[DFT-PBE] As1 Cl1 O4 Y4 (C2/m, monoclinic): enthalpy of formation = -2.97 eV/atom
[SevenNet-l3i5 (machine-learned potential)] F6 Mg2 Sr1 (P-3m1, trigonal): enthalpy of formation = -3.54 eV/atom
[RPBE] Ba2 O9 Sn3 Sr1 (Cmmm, orthorhombic) (remark: doubtful: it includes the strain energy of another functional's geometry): enthalpy of formation = -1.97 eV/atom
[DFT-PBEsol] Au1 Cu1 Ni1 Sn1 (Pmm2, orthorhombic): enthalpy of formation = -0.06 eV/atom
[WC] Hf3 O8 Ti1 (P-4m2, tetragonal) (remark: doubtful: it includes the strain energy of another functional's geometry): enthalpy of formation = -3.48 eV/atom
[PET-OMAD-S (machine-learned potential)] Ca1 Sb2 Zn2 (P-3m1, trigonal): enthalpy of formation = -0.44 eV/atom
[PW91] Nb1 O6 Ru1 Sr2 (P4/mmm, tetragonal) (remark: doubtful: it includes the strain energy of another functional's geometry): enthalpy of formation = -2.57 eV/atom
[DFT-r2SCAN] Al1 Ga1 In2 O6 (P-6m2, hexagonal) (remark: doubtful: it includes the strain energy of another functional's geometry): enthalpy of formation = -2.24 eV/atom